Computed values

low-cristobalite SiO2 (101) facet terminated by single silanols at 4.9/nm², O atom (in H3HfO3; bonded to H and Hf; accepting an H bond from O; one of 3 alike) of the adsorbed product of the step O-HfCl(OH)2* + H2O → O-Hf(OH)3* + HCl (earlier: HfCl4 binds at O-H and loses Cl as HCl, then H2O replaces the grafted group's Cl with OH, releasing HCl (twice)), coverage 0.61 per nm² / r²SCAN+rVV10 (remark: the product may have lower forms) / internuclear distance of the oxygen-hydrogen bond 0.96 Å / internuclear distance of the oxygen-hafnium bond 1.99 Å / accepted H-bond length (H···acceptor, O donor) 1.77 Å / z coordinate relative to the highest non-hydrogen atom of the slab without adsorbate 1.4 Å